Simulation summary

| Crystal | System | Theory | Height gain of the CuBr after 234.66 fs [Å] | Height gain of the CuBr after 342.28 fs [Å] |
|---|---|---|---|---|
| initially clean Cu(111) surface with Br at a coverage of 4.6 × 10¹⁴ cm⁻² | recoil ejection of CuBr from the surface, kick along the outward normal to the group CuBr as a whole with ligands that it shared with its neighbours, which has 9 Cu-Cu and 2 Br-Cu bonds to the surface and whose Cu lies 2.02 Å below the highest atom, 0.66 nm² cell at 0 K, one trajectory after a recoil of 5.127 eV | r2SCAN molecular dynamics | 3.52 | 4.01 |